DFT results

compound	space group	method	remark	E_f [eV per atom]
ZrVNi₂Ge₄	No. 99	RPA@PBEsol	doubtful: it includes the strain energy of another functional's geometry	-0.41
Al6C3N2	R-3m	r²SCAN	-	-0.70
K₂Al₂S₃Te	No. 5	r²SCAN	-	-1.33
Cu3AsSeS3	Ama2	vdW-DF2	doubtful: it includes the strain energy of another functional's geometry	-0.15
Sr₂MgBN₃	No. 123	MACE-MPA-0 (machine-learned potential)	-	-0.80
Sc3Rh2Pt	P4/mmm	DFT-LDA	-	-1.09
Zn₄Hg₃Se₃Te₄	No. 160	PET-MAD-S 1.6 (machine-learned potential)	-	-0.45
RbTaBr₃	No. 194	r²SCAN	-	-1.20
Pt₂PdSi₂	No. 127	AM05	doubtful: it includes the strain energy of another functional's geometry	-0.60
PbGe₃Te₄	No. 166	r²SCAN	-	-0.11
Sr5Pt2Sn	I4/mcm	SevenNet-l3i5 (machine-learned potential)	-	-0.77
Ti₃Fe₄In	No. 123	SevenNet-l3i5 (machine-learned potential)	-	-0.36